compound; system; functional; remark; electric quadrupole interaction constant C_Q(⁶⁷Zn) [MHz]
underdense amorphous InGaZnO₄ of density 4.75 g/cm³; Zn atom (bonded to 4 O at 1.89 to 2.05 Å) (the higher in coupling of 2 such), defect-free, quenched sample 5; r²SCAN with semicore states; "such values missed their lab check; a learned potential made the glass"; 24.5